| Compound | Symmetry | Case | Theory | Remark | Result |
|---|---|---|---|---|---|
| orthorhombic B2NP | Amm2, orthorhombic | - | r2SCAN | doubtful: it includes the strain energy of another functional's geometry | ΔHf -0.27 eV per atom |
| orthorhombic In4Co2Dy5 | Pbam, orthorhombic | - | PBE | - | ΔHf -0.43 eV per atom |
| orthorhombic CuScOTe | Pmm2, orthorhombic | biaxial ε∥ = +2%, (001) plane | PBE | - | average volume per atom 19.0 Å3/atom |
| tetragonal In2BAlN4 | I-4, tetragonal | biaxial ε∥ = -1%, (001) plane | PBE+D4 | - | E_strained − E_unstrained 1.737 meV/atom; mean in-plane stress (negative in compression) -2.516 GPa |